Simulation summary

HSE06 hybrid DFT gives the (110) surface of MgSc3In2 [P4/mmm] (10.0 Å film) a work function Φ of 4.12 eV.

HSE06 hybrid DFT predicts that a neutral Pd antisite on the Al site in BaPd2Al intermetallic [R-3m] (52-atom host supercell) has a density of states within about 0.4 eV of the Fermi energy of 0.385 states/eV per atom.

r2SCAN+rVV10 predicts that Ti2CoCu intermetallic [P4mm] (remark: doubtful: it includes the strain energy of another functional's geometry) has an E_f of -0.12 eV atom⁻¹.

r2SCAN+rVV10 gives Ni incorporated on the Pd sublattice (10-fold site) in a sheet of palladium tin selenide Pd5SnSe2 (1 in every 20 substituted) a substitution energy of 0.22 eV.

r2SCAN meta-GGA predicts that a (010)-oriented surface of BaZn2Al5 intermetallic [Immm] (d_slab = 11.0 Å) (remark: doubtful) has a density of states within about 0.2 eV of the Fermi energy of 0.349 states/eV per atom.

CAM-B3LYP gives neutral interstitial O in titanium vanadium oxide Ti2VO5 [C2/c] (32-atom host supercell) a calculated largest energy gap near the Fermi level of 3.354 eV, a calculated energy separation between the highest filled and lowest empty states of 3.354 eV, a total spin magnetic moment of the cell of 10 Bohr magnetons and a maximum spin magnetic moment on a single atom of 2.120 Bohr magnetons.

r2SCAN+D3(BJ) gives Ir incorporated on the Se sublattice (site 1 of 2) in 3R-indium monoselenide (x_Ir = 7.14%) a cell length a of 4.057 angstrom, a unit cell dimension c of 23.48 angstrom, a mean dopant–neighbour distance over the 3 closest atoms of 2.609 angstrom and a change in average atomic volume of -5.635 %.

r2SCAN+D3(BJ) predicts that Pt2AuCu [R-3m] has a density of states within about 0.2 eV of the Fermi energy of 0.470 states/eV per atom and an average electron speed at the Fermi level of 7.381 10⁵ m/s.

r2SCAN+rVV10 gives TiMo3Se3Te5 [P1] a cell length a of 3.489 angstrom, a unit cell dimension b of 6.065 angstrom and a unit cell dimension c of 14.07 angstrom.

r2SCAN meta-GGA gives the scandium thallium indium selenide Sc4TlIn3Se8 [R-3m] an E_f of -1.39 eV atom⁻¹.

LAK gives Zr incorporated on the Al sublattice (site 1 of 2) in D022 vanadium trialuminide (1 in every 27 substituted) (remark: doubtful: it includes the strain energy of another functional's geometry) a substitution energy of 0.84 eV.

r2SCAN+D3(BJ) gives a neutral vacant Hf site (site 1 of 3) in ordered Hf0.6Ti0.4Se1.8Te0.2 [P3m1] (45-atom host supercell) an average outward displacement of the defect's nearest neighbors of -0.067 angstrom and a maximum change in position of a host atom of 0.257 angstrom.

SevenNet-l3i5 (machine-learned potential) predicts that F incorporated on the O sublattice in RuO2 (ruthenium(IV) oxide) [P4_2/mnm] (1 in every 16 substituted) has a substitution energy of -0.73 eV.

r2SCAN+SOC predicts that Na2ThAs2 [P-3m1] (remark: doubtful) has a reciprocal of the direction-averaged inverse hole effective mass of 0.492 m_0.

DFT-LDA predicts that an IrPTe(010) slab [Pmn2_1] (d_slab = 9.8 Å) (remark: doubtful: it includes the strain energy of another functional's geometry) has a γ_surf of 1.65 J/m^2.

r2SCAN meta-GGA gives Ag2CdSiSeTe3 [P1] an E_f of -0.26 eV atom⁻¹.

HSE06 hybrid DFT gives an ordered Hg0.2Zn0.8S0.4Te0.6(010) slab [Cm] (d_slab = 8.3 Å) a calculated Eg of 2.45 eV.

AM05 gives ordered In0.8Ga0.2P0.4Sb0.6 [P1] a calculated energy separation between the highest filled and lowest empty states of 0.000 eV.

GGA-PBEsol gives a neutral Ru vacancy (next to 6 Ru and 8 Ta) in Ta3Ru4Cu [Pmmm] (32-atom cell) a density of states within about 0.4 eV of the Fermi energy of 0.451 states/eV per atom.

HSE06 hybrid DFT predicts that a (100)-oriented surface of lanthanum bismuth antimonide LaBi2Sb2 [Cmcm] (d_slab = 6.7 Å) (remark: doubtful: it includes the strain energy of another functional's geometry) has a γ_surf of 0.44 J/m^2.

GGA-PBEsol gives a neutral Bi antisite on the Sr site in strontium lutetium bismuth oxide Sr2LuBiO6 [C2/m] (30-atom cell, chemical potentials of the pure elements) an E_form of 4.39 eV.

optB88-vdW gives Na2LiIrCl6 [R3] a calculated largest energy gap near the Fermi level of 2.199 eV and a calculated energy separation between the highest filled and lowest empty states of 2.199 eV.

PET-OMat-S (machine-learned potential) predicts that ordered Ag2Te0.5SeS1.5 [C2/m] has a Debye temperature ΘD from the average sound velocity of 209.2 K.

GGA-PBEsol gives the zirconium tantalum carbide ZrTa3C4 [Pmmm] a density of states within about 0.4 eV of the Fermi energy of 0.315 states/eV per atom.

Experiment gives bulk GaAs0.5Sb0.5 (alloy, F-43m) a band gap of 0.81 eV. HSE06 hybrid DFT gives an ordered GaAs0.5Sb0.5(100) slab [Pmn2_1] (d_slab = 4.2 Å) a calculated Eg of 1.82 eV.

HSE06 hybrid DFT gives a neutral vacant Si site (4-fold site) in strontium copper silicide SrCuSi3 [I4mm] (25-atom cell, chemical potentials of the pure elements) (remark: doubtful: it includes the strain energy of another functional's geometry) an E_form of 0.72 eV.

r2SCAN+rVV10 predicts that a (100)-oriented surface of Ru2Ir3Co2 intermetallic [C2/m] (d_slab = 4.3 Å) has a density of states within about 0.2 eV of the Fermi energy of 1.138 states/eV per atom, an electron spin polarization in an energy window around EF of -5.13 % and a maximum spin magnetic moment on a single atom of 2.133 Bohr magnetons.

DFT-LDA gives a (110)-oriented surface of TaW2Mo intermetallic [F-43m] (d_slab = 11.2 Å) a work function Φ of 4.91 eV.

r2SCAN+SOC predicts that a (10-10)-oriented surface of Sc2Rh3Ga intermetallic [P-3m1] (d_slab = 3.8 Å) has a density of states within about 0.2 eV of the Fermi energy of 0.435 states/eV per atom.

MACE-MPA-0 (machine-learned potential) predicts that Co3Ni intermetallic [Pmmn] has a modulus of rigidity (Hill average) of 102.5 GPa, a Young's modulus E in the Hill approximation of 265.0 GPa, a Poisson's ratio (Voigt–Reuss–Hill average) of 0.292, a polycrystalline P-wave velocity of 6.246 km/s, a shear sound speed (polycrystalline) of 3.383 km/s and a Debye temperature ΘD from the average sound velocity of 506.7 K.

r2SCAN+rVV10 gives a (110)-oriented surface of TiAg2Al intermetallic [P4/mmm] (d_slab = 4.2 Å) (remark: doubtful) an electron spin polarization in an energy window around EF of -1.21 %.

HSE06 hybrid DFT predicts that As incorporated on the Si sublattice (site 1 of 5) in vanadium cobalt nickel silicide VCo2NiSi5 [P3m1] (1 in every 20 substituted) has a substitution energy of 0.65 eV.